Calculated properties

Ba₅O₆Y (space group C2/m) | r2SCAN+rVV10 | density: 6.25 g cm⁻³ | ΔE vs. competing phases: 20 meV atom⁻¹ | cohesive energy per atom: 5.65 eV atom⁻¹ | total density of states (TDOS) at EF: 0.16 per eV per atom
BaCd4Al12Se9S12 (space group Pmn21) | r2SCAN+rVV10 | density: 3.66 g cm⁻³ | ΔE vs. competing phases: 45 meV atom⁻¹ | cohesive energy per atom: 4.11 eV atom⁻¹
Ag₄Ca₃F₁₈Li₂Mg₃ (space group P4/mbm) | r2SCAN+rVV10 | density: 4.56 g cm⁻³ | ΔE vs. competing phases: 20 meV atom⁻¹ | cohesive energy per atom: 4.64 eV atom⁻¹
Mg₃Sc₆Se₂Te₁₄Zr₂ (space group R3m) | r2SCAN+rVV10 | net magnetic moment μ: 0.00 μ_B/atom